DFT results

wurtzite-type CoO(0001) surface with a bridging OH coverage of 5.7 nm⁻² (model of the native oxide of Co), reaction C5H7O2* + H* → Hacac at a full inhibitor layer of acetylacetone (enol) (bound by Hacac + OH* → C5H7O2* + H2O; 2.8 per nm²), 1.40 nm² surface unit cell / transition-state theory on HSE06-D3(BJ)//r2SCAN+rVV10 (remark: r2SCAN+rVV10 missed its lab check on layers' densities and losses) / Arrhenius Ea,fwd at 250 °C: 2.15 eV / log10 k_fwd (k_fwd in s⁻¹) at 250 °C: -7.8 / log10 of the reverse rate constant in s⁻¹ at 250 °C: 10.7 / Arrhenius activation energy for desorption of the gaseous product at 250 °C: 1.18 eV / log10[k_des(product) (s⁻¹)] at 250 °C: 6.9
bare Ru(0001), reaction PC4H11O3* + PC4H10O3* → P2C8H19O5* + H2O* at a full inhibitor layer of butylphosphonic acid (bound by BuPO3H2 → PC4H10O3* + ½ H2; 5.7 per nm²), 1.57 nm² cell / transition-state theory on rev-vdW-DF2//r2SCAN+rVV10 (remark: r2SCAN+rVV10 missed its lab check on layers' densities and losses; a lower path may exist; other bonds change too) / Arrhenius Ea,fwd at 250 °C: 1.54 eV / log10 k_fwd (k_fwd in s⁻¹) at 250 °C: -1.4 / log10 of the forward rate per site in s⁻¹ at 250 °C, ignoring the reverse reaction: -1.4